Calculated properties

1. orthorhombic TiNiSi (Pnma), (001) surface, 3.5 Å film: PBEsol surface energy per unit area 2.6 J/m²